Simulation summary

* LuInB2O6 (R-3): hybrid DFT (HSE06) theoretical minimum direct band gap 6.135 eV
* Ra4As3PH4 (R3m): r²SCAN+D3(BJ) hole conductivity effective mass (directional harmonic mean) 0.325 m₀
* cubic ordered Mg0.5Zn0.5RbF3 (Fm-3m): hybrid DFT (HSE06) (remark: without LO-TO splitting) highest optical phonon frequency at Γ 473 cm⁻¹
* tetragonal intermetallic V4NiZn (P4/mmm): DFT (r2SCAN) lowest zone-center optical phonon frequency (negative if imaginary) 83.33 cm⁻¹
* tetragonal B5N4As (I-4): DFT (PBEsol) (remark: without LO-TO splitting) highest optical phonon frequency at Γ 1008 cm⁻¹
* La2Ir2Ni (Immm), +4.5% biaxial strain in the (001) plane, other dimensions held: DFT-LDA DOS near E_F (about ±0.2 eV) 0.570 states/eV per atom
* L12 TiRh3: HSE03 theoretical electronic band gap 0.00 eV; vs experiment: band gap = 0 eV (a metal, no gap)
* orthorhombic hafnium tantalum niobium carbide HfTaNb2C4 (Cmmm): r²SCAN+SOC atomic volume 11.5 Å³ per atom
* LaTa2Ge2 (I4/mmm): DFT (PBEsol) atomic volume 20.1 Å³ per atom
* HgCdSSe (P63mc): SCAN atomic volume 27.2 Å³ per atom
* cubic intermetallic TiCu2Ir (Fm-3m): SCAN DOS near E_F (about ±0.2 eV) 1.221 states/eV per atom, average band velocity magnitude at E_F 2.652 10⁵ m/s
* trigonal scandium yttrium aluminum nitride ScYAlN3 (P-3m1), with the lattice vectors of ScInAlN3: hybrid DFT (HSE06) theoretical minimum direct band gap 1.975 eV